Pb<sub>2</sub>CdS<sub>3</sub> (space group P-3m1, trigonal) | PBEsol (remark: without LO-TO splitting) | highest-frequency Γ mode without LO–TO splitting 244 1/cm
ordered Nb<sub>0.5</sub>Ta<sub>0.5</sub> (space group Pm-3m, cubic), cell parameters taken from NbW | r2SCAN | DOS within ~0.2 eV of E<sub>F</sub> 1.309 states/eV per atom | Fermi velocity averaged over the Fermi surface 5.939 10⁵ m/s | Drude plasma energy ħω_p averaged over directions 9.731 eV | orientationally averaged ρλ figure of merit 3.852 10⁻¹⁶ Ω m²
Rh<sub>2</sub>CuAl (space group Pmm2, orthorhombic) | r2SCAN | DOS within ~0.2 eV of E<sub>F</sub> 0.518 states/eV per atom | Fermi velocity averaged over the Fermi surface 4.798 10⁵ m/s | polycrystalline shear modulus in the Voigt-Reuss-Hill approximation 86.09 GPa | Young's modulus E in the Hill approximation 227.2 GPa | Drude plasma energy ħω_p averaged over directions 5.590 eV | orientationally averaged ρλ figure of merit 9.500 10⁻¹⁶ Ω m²
WC-type MoP, +1.5% (10-10) biaxial strain | PBEsol | electron-phonon resistivity at 300 K 11 micro-ohm cm
TaNb<sub>2</sub>CN<sub>2</sub> (space group P-6m2, hexagonal) | PBEsol | electron-phonon resistivity at 300 K 18 micro-ohm cm
cubic AlP, -0.8% (110) biaxial strain | GFN1-xTB (tight binding) | lowest zone-centre optic mode frequency (negative when imaginary) 372.6 1/cm
TaMo<sub>2</sub>Pt (space group P4<sub>2</sub>/mmc, tetragonal) | EAM (force field) | polycrystalline shear modulus in the Voigt-Reuss-Hill approximation 93.29 GPa | Young's modulus E in the Hill approximation 248.2 GPa | elastic tensor component C<sub>11</sub> 395.9 GPa | elastic tensor component C<sub>12</sub> 153.1 GPa | elastic tensor component C<sub>13</sub> 161.9 GPa | elastic tensor component C<sub>33</sub> 453.4 GPa
Zr<sub>2</sub>NbCN<sub>2</sub> (space group I4mm, tetragonal) | r2SCAN | enthalpy of formation -1.4 eV atom⁻¹